crystal & symmetry & system & functional & remark & result \\
\hline
Hg2NaO2I & #180 & - & r²SCAN+rVV10 & - & formation energy -0.8 eV/atom \\
(120) Ba3SbN surface & #62 & - & r²SCAN & - & surface energy 0.5 J/m2 \\
(102) Ni2BaP2 surface & #139 & spin-unpolarized & r²SCAN & - & work function 3.8 eV \\
Cu2MgSnSe4 (copper magnesium tin selenide) & #82 & - & r²SCAN+rVV10 & no self-trapped carrier was found & hole self-trapping energy 0.00 eV \\
LiBSe2 & #122 & - & HSE & - & calculated band gap 2.8 eV \\
Ga2CuAgO4 & #187 & - & an optimally tuned hybrid (PBE-based) & - & tuned share of exact exchange at short range 27.4 %; spread of the Wannier function that it's tuned on 0.73 Å² \\
TaTi5C3 & #164 & - & r²SCAN & - & bulk modulus 153 GPa \\
ZrScN2 & #166 & - & r²SCAN+rVV10 & - & density 5.86 g/cm³; energy above competing phases 11 meV/atom; cohesive energy 7.12 eV/atom; states at Fermi level 0.24 per eV per atom \\
Ag2ZnGeTe3Se & Cm & - & r²SCAN+rVV10 & - & density 5.93 g/cm³; energy above competing phases 64 meV/atom; cohesive energy 2.98 eV/atom \\
(001) Ru2YGe2 surface & #139 & - & r²SCAN & - & surface energy 1.3 J/m2 \\
Ag2CaSe2 & #164 & - & r²SCAN & - & bulk modulus 57 GPa \\
Sn18AlZr30Si5 & #166 & - & r²SCAN & - & density 7.27 g/cm³; energy above competing phases 0 meV/atom; cohesive energy 5.50 eV/atom; states at Fermi level 0.50 per eV per atom \\
NbTiBi2NdO9 & #4 & - & r²SCAN & - & shear modulus 61 GPa; Young's modulus 148 GPa \\
(11-23) La3O3Se surface & #148 & - & the study of a molecule's splitting in DFT (r²SCAN, on a path from the gas that only a learned potential relaxed) & on (11−23) & barrier to splitting gaseous H2 in r2SCAN 0 eV \\
KClF4 (potassium tetrafluorochlorate(III)) & #140 & (100) surface plane & r²SCAN+rVV10 & - & semilocal electron affinity 3.71 eV; semilocal ionisation energy 7.70 eV \\
(010) Sn5Cu6 surface & #15 & - & r²SCAN & - & surface energy 0.8 J/m2 \\
ZrGeSb & P4/nmm & (001) surface & the study of adsorption in HSE06 (starting from r²SCAN's structures) & - & adsorption energy of H by HSE06 -0.20 eV; adsorption energy of OH by HSE06 0.216 eV; adsorption energy of H less that of OH by HSE06 -0.41 eV \\
Cu5FeO8 & P-1 & - & r²SCAN+U & - & largest atomic moment 3.88 μB; magnetisation 0.37 T; size of the spin polarisation at Fermi level 28 %; lead of parallel spins over the best other order 7 meV per magnetic atom \\
(150) Be3Mo2B2 surface & #65 & - & r²SCAN & - & work function 4.7 eV \\
GdNi3AlB & P6/mmm & - & r²SCAN & - & shear modulus 69 GPa; Young's modulus 180 GPa \\
Ni3O8 & #148 & - & r²SCAN & - & density 5.06 g/cm³; cohesive energy 3.88 eV/atom; states at Fermi level 0.358 per eV per atom \\
Sb2Se2S & #166 & antimony-on-selenium antisite defect & the study of a defect (r²SCAN+rVV10, against HSE06's band edges) & - & defect's formation energy in mid-gap, under the growth that favours it 0.38 eV \\
Ag2BaO4 & #88 & - & r²SCAN+U & - & share of the equilibrium shape on {001} 5.9 % \\
FeNi2SbO6 & #146 & neutral oxygen vacancy defect, in the oxygen-rich limit & r²SCAN+U & - & formation energy 3.8 eV \\
GaPt5Ti & #123 & - & r²SCAN & - & density 16.53 g/cm³; energy above competing phases -10 meV/atom; cohesive energy 5.93 eV/atom; states at Fermi level 0.34 per eV per atom \\
(110) W7Sn8AgO32 surface & #1 & - & r²SCAN & perhaps lowered by a distortion & surface energy 0.4 J/m2 \\
In2MgN2 & #194 & - & r²SCAN+rVV10 & - & mean surface energy of the equilibrium shape 1.55 J/m²; share of the equilibrium shape on its main form of face 35 %; flatness of the equilibrium shape 1; elongation of the equilibrium shape 1.35; sphericity of the equilibrium shape 0.95; formation energy of a 5 nm particle -0.230 eV per atom \\
CrNi3Sb4 & P-3m1 & (10-10) surface & r²SCAN & on (10−10), next to Cr and Ni & energy of H2's fragments side by side in r2SCAN 0.13 eV \\
Ba16MoTe7O40 & P-1 & - & r²SCANh & - & volume 16 Å³/atom \\
InAsS4 & #82 & - & HSE06+D3 & - & volume 24 Å³/atom \\
VPrO3 & #62 & - & HSE & 4f levels left out & calculated band gap 2.7 eV \\
Al4RhBa & #51 & - & r²SCAN & - & shear modulus 40 GPa; Young's modulus 97 GPa \\